PBEsol gives the lanthanum yttrium phosphide LaYP2 [R-3m] a bulk modulus of 84 GPa.
MACE-MPA-0 (machine-learned potential) gives YAgAl intermetallic [P-6m2] a bulk modulus of 65 GPa.
PBEsol gives Cr12GaSn2 [I4/m] a bulk modulus of 231 GPa.
MACE-MPA-0 (machine-learned potential) gives W2RuIr4Cu [P3m1] a bulk modulus of 307 GPa.